formula & system & theory & remark & s-channel spin population in the atom's projector augmented-wave sphere [electrons] & p-projected spin density integrated over the atomic PAW sphere [electrons] \\
\hline
amorphous InGaZnO4 (cooled at 3 K/ps) & O atom (neighbours Ga at 1.87 Å (which has 4 O), Ga at 1.95 Å (5 O), In at 2.14 Å (5 O); 2.82 Å from the defect) at an O vacancy (charge +1; the missing O was bonded to 2 In and 1 Zn; nearest metals In at 2.0 Å, In at 2.1 Å, Zn at 2.1 Å, Ga at 2.9 Å and Zn at 3.4 Å) & DFT (r2SCAN) & a learned potential made the glass; this form is never the stable one in HSE06 & 0.009 & 0.071 \\